Computed values

MACE-MPA-0 (machine-learned potential) predicts that Pb2Se3Sn in No. 164 has a formation energy of -0.53 eV atom⁻¹.
PBE predicts that Mo10TaTi in No. 139 has a formation energy of -0.09 eV atom⁻¹.
PBE+D3(BJ) predicts that Al4As3InSb2 in No. 8 (remark: doubtful: it includes the strain energy of another functional's geometry) has a formation energy of -0.22 eV atom⁻¹.
PBE+D3(BJ) predicts that NbS2Se2Ta in No. 12 has a formation energy of -0.97 eV atom⁻¹.
SevenNet-0 (machine-learned potential) predicts that Hf3N4Nb in No. 12 has a formation energy of -1.62 eV atom⁻¹.
SevenNet-l3i5 (machine-learned potential) gives GeO8Si2Sn in No. 1 a formation energy of -2.12 eV atom⁻¹.
PBEsol gives Al3GaIn8P12 in No. 1 a formation energy of -0.30 eV atom⁻¹.
RPBE predicts that PtS (platinum(II) sulfide) in No. 131 (remark: doubtful: it includes the strain energy of another functional's geometry) has a formation energy of -0.35 eV atom⁻¹. Experimentally, it has a formation enthalpy of -81.6 kJ/mol, or -0.423 eV/atom (cooperite).
PET-OMat-S (machine-learned potential) gives CoPt3Si4 in No. 8 a formation energy of -0.64 eV atom⁻¹.
PBE predicts that L12 FeNi3 in No. 221 has a formation energy of -0.09 eV atom⁻¹.
PET-OMat-S (machine-learned potential) predicts that a two-dimensional (2D) nanosheet of Ge2SiTe2Zn in No. 160 (1 layer thick) (remark: doubtful: it includes the strain energy of another functional's geometry) has a formation energy of 0.03 eV atom⁻¹.
LDA predicts that Co3Fe in No. 221 (remark: doubtful: it includes the strain energy of another functional's geometry) has a formation energy of 0.07 eV atom⁻¹.
LDA gives AlAs2Ga2P in No. 5 a formation energy of -0.42 eV atom⁻¹.
r²SCAN predicts that CdO (cadmium oxide) in No. 216 (remark: doubtful: it includes the strain energy of another functional's geometry) has a formation energy of -1.16 eV atom⁻¹. When CdO (Fm-3m) is measured, the formation enthalpy is -254.6 kJ/mol (298 K).
PET-OMAD-S (machine-learned potential) gives Se4SnZr in No. 10 (remark: doubtful: it includes the strain energy of another functional's geometry) a formation energy of -0.79 eV atom⁻¹.
PBE+D3(BJ) gives a sheet of SnGeBi4Se8 (remark: doubtful: it includes the strain energy of another functional's geometry) a formation energy of -0.31 eV atom⁻¹.